amorphous multicomponent oxide with In, Ga and Zn cations in a mole ratio of 3:1:1, O atom (bonded to 2 In and 1 Ga at 1.82 to 2.33 Å), defect-free, quenched sample 5 by LAK on r2SCAN geometries (remark: such values missed their lab check; a learned potential made the glass) → NQCC C_Q for ¹⁷O 5.01 MHz
reaction HCOOH* → HCOO* + H* on Ru(10-15) precovered with 1.2 DMBD per nm², 1.69 nm² cell, dmbd: 2,3-dimethylbutadiene by harmonic transition-state theory on rev-vdW-DF2 (remark: this method missed its lab check on clean surfaces' barriers; an adsorbed state may be short-lived) → lg(k_fwd/s⁻¹) at 200 °C 10.6, lg(k_fwd/s⁻¹) at 300 °C 11.2, lg(k_fwd/s⁻¹) at 400 °C 11.7
a free-standing (111) film of 6 cation layers cut from polar orthorhombic (Pca21) ZrO2, polar axis c, with 1 × (OH⁻ added on the positive face and H⁺ added on the negative face), doped with 1 Ge for Zr per 46 Å² cell, dopants in the outermost cation layer at the polarization's negative face by r2SCAN+rVV10 (remark: not checked against measurements; includes a lasting rearrangement of the host) → ECN_av(Ge) 4.8, average bond length around germanium 1.847 Å, avg. Ge partial charge (Bader) 2.46 e, mean bond-vector change far from the dopant atoms 0.01 Å
bixbyite In2O3 (space group Ia-3), Sn on In's site next to interstitial O, charge 0, spin 1/2, on the In site with 6 O at a mean 2.19 Å, about C1 symmetry, nucleus: In with 6 O at 2.13 to 2.31 Å, 3.17 Å from the atom with the most spin by HSE06 (remark: this charge is never the stable one; the isotropic part lacks core polarization) → A(¹¹⁵In) principal value (smallest in magnitude) -53.1 MHz, A(¹¹⁵In) principal value (second largest in magnitude) -53.8 MHz, ¹¹⁵In hyperfine A-tensor eigenvalue with the largest absolute value -57.1 MHz
m-hafnium dioxide, La–Al defect pair (La_Hf–Al_Hf), charge -1, spin 1/2, about C1 symmetry, nucleus: O with 1 Al at 1.87 Å, 1 O at 2.11 Å, 1 Hf at 2.13 Å and 1 La at 2.47 Å, with the most spin by HSE06 (remark: this charge is never the stable one) → a_iso(¹⁷O) -69.7 MHz, electron–nuclear dipolar coupling constant T for ¹⁷O (A∥ = A_iso + 2T) -78.4 MHz, ¹⁷O quadrupole coupling constant -7.43 MHz, EFG asymmetry (V_xx − V_yy)/V_zz 0.75, net spin within the atom's Voronoi cell 0.482 electrons, s contribution to the site's PAW-sphere spin magnetisation 0.012 electrons
amorphous La2Si2O7 network, one H2O molecule, at one cell's bottleneck, centred 1.57 Å from the nearest atom of the undisturbed glass, closest contact H to O 1.39 Å, at the transition state by r2SCAN+rVV10 (remark: a learned potential made the glass; bonds of the glass change; for the intact gas, which may also react with the glass; what the saddle joins is unconfirmed; the barrier is only a lower bound for its path; a lower path may be missing) → 7th highest harmonic frequency from the guest-only partial Hessian 400 cm-1, 8th highest harmonic frequency from the guest-only partial Hessian 360 cm-1
C on O's site with added H near the interface of amorphous Al2O3 on β-Ga2O3(-201), 3.4 Å into the β-Ga2O3 from interface 1 by HISS (remark: one site in one model; shallow levels aren't counted; the passivant doesn't stay bonded at the defect; includes a wider rearrangement of the stack; a more oxidized form may be more stable) → stable charge state q for E_F at valence-band maximum of β-Ga2O3 5 e, equilibrium charge state for E_F at E_C of β-Ga2O3 -1 e
Al2O3 (amorphous, 7.2 surface OH per nm²), C atom (bonded to 3 H and C; one of 3 alike) of intact adsorbed (3-aminopropyl)triethoxysilane, coverage 0.45 per nm² by r2SCAN+rVV10 (remark: one small patch, and a learned potential made the glass; the surface is metastable, as it has a lower form) → bonded C–H distance 1.09 Å, d(C–C) 1.51 Å, height above the topmost non-hydrogen atom of the adsorbate-free surface 2.4 Å
4H-carborundum, Cl–C defect pair (Cl_C–C_Si), in its lowest form at each charge by DD-r2SCAN (remark: its two charges lie on unlike sites or axes; not checked against measurements) → (+2/+1) level relative to the valence band maximum 2.18 eV, pressure derivative of the (+2/+1) level position above the valence-band maximum -4 meV/GPa, pressure dependence of the (+2/+1) level depth below E_C, d(E_C − E_T)/dP 7 meV/GPa
wurtzite aluminium nitride, Zn–Hf defect pair (Zn_Al–Hf_Al), charge +1, spin 1/2, about Cs symmetry, nucleus: Al with 4 N at 1.87 to 1.90 Å, 1.9 Å from the atom with the most spin, mean of 2 alike by HSE06 (remark: the isotropic part lacks core polarization) → ²⁷Al isotropic hyperfine coupling constant -23.9 MHz, ²⁷Al anisotropic hyperfine constant b (A∥ = a + 2b) 0.99 MHz
SiGe etching by aqueous HF2⁻ plus NH4⁺ (cluster Si(OH)3-GeH3, Si-Ge bond broken), 3 further explicit waters, etchant at 1 mol/L, its parts already together, associative path by ωB97M-V/SMD//B3LYP-D4 (remark: this method missed its lab check) → relative electronic energy of the product complex (separated reactants set to zero) -150.2 kJ mol⁻¹
the reaction HI* → H* + I* on Rh(111) precovered with 1.9 acac per nm², 1.57 nm² cell, acac: acetylacetonate by harmonic transition-state theory on RPBE//rev-vdW-DF2 (remark: any barrier to entering the layer is left out; the saddle is mainly another motion than the bond's breaking) → log10 of the reactive sticking probability at 300 °C, assuming no blocking by the layer -4.0